- Y₂PtSi₃ [P6/mmm], Ni_Pt, 1 in 4: TM density of states within about 0.4 eV of the Fermi energy 0.352 states/eV per atom
- PtNiS₄ [P1̄]: HISS density of states within about 0.4 eV of the Fermi energy 0.130 states/eV per atom
- MgCu2-type HfMo₂, Hᵢ⁰, 24-atom cell: rMS-RPBEl density of states within about 0.4 eV of the Fermi energy 0.536 states/eV per atom
- Rh₅PtAl₆ [C2/m], Pb_Al (next to 6 Al, 2 Pt and 6 Rh), 1 in 18: optB88-vdW density of states within about 0.4 eV of the Fermi energy 0.302 states/eV per atom